First-principles data

r2SCAN predicts that orthorhombic Al4 Tb1 [#74] has a mean E_vac for a set of vacancies of 1.06 eV.

r2SCAN gives trigonal Cu2 La1 Sc1 Si2 [#164] a mean E_vac for a set of vacancies of 1.84 eV.

r2SCAN predicts that Ti6Ni16Si7 [Fm-3m] has a mean E_vac for a set of vacancies of 1.77 eV.

r2SCAN gives rhombohedral Al1 Co8 Zr3 [#160] a mean E_vac for a set of vacancies of 1.59 eV.

r2SCAN gives orthorhombic Co1 Mg1 Ni1 [#38] a mean E_vac for a set of vacancies of 1.55 eV.

r2SCAN gives HfCuGe [Pnma] a mean E_vac for a set of vacancies of 1.54 eV.

r2SCAN gives GdDy3Ni4 [Pm] a mean E_vac for a set of vacancies of 1.61 eV.

r2SCAN gives orthorhombic Ir1 Ni1 Sm1 [#74] a mean E_vac for a set of vacancies of 1.50 eV.

r2SCAN predicts that rhombohedral Co3 Fe4 [#166] has a mean E_vac for a set of vacancies of 1.83 eV.

r2SCAN gives YNiAl3 [Pnma] a mean E_vac for a set of vacancies of 1.93 eV.

r2SCAN predicts that CsCl-type MnHg [Pm-3m] has a mean E_vac for a set of vacancies of 0.29 eV.

r2SCAN gives Mn7Fe [Fm-3m] a mean E_vac for a set of vacancies of 1.53 eV.

r2SCAN predicts that monoclinic Al2 In4 Sr3 [#8] has a mean E_vac for a set of vacancies of 0.91 eV.

r2SCAN gives tetragonal Gd5 Pd2 Sb1 [#140] a mean E_vac for a set of vacancies of 0.95 eV.

r2SCAN predicts that Mg6Ni16Si7 [Fm-3m] has a mean E_vac for a set of vacancies of 1.40 eV.

r2SCAN gives Pu2Al3Ge [R-3m] a mean E_vac for a set of vacancies of 1.45 eV.

r2SCAN gives tetragonal Al3 Mn1 [#139] a mean E_vac for a set of vacancies of 0.31 eV.

r2SCAN gives hexagonal Li1 Si1 Y1 [#189] a mean E_vac for a set of vacancies of 2.18 eV.

r2SCAN predicts that hexagonal Ge3 Y5 [#193] has a mean E_vac for a set of vacancies of 1.71 eV.

r2SCAN predicts that cubic In1 Na1 [#227] has a mean E_vac for a set of vacancies of 0.12 eV.

r2SCAN gives ErCu6Al6 [Immm] a mean E_vac for a set of vacancies of 1.41 eV.

r2SCAN gives orthorhombic Fe1 Ga3 Mn2 [#64] a mean E_vac for a set of vacancies of 1.16 eV.

r2SCAN gives orthorhombic Rh3 Ti1 Zn2 [#65] a mean E_vac for a set of vacancies of 1.87 eV.

r2SCAN gives cubic Be1 Rh2 Ti1 [#225] a mean E_vac for a set of vacancies of 2.09 eV.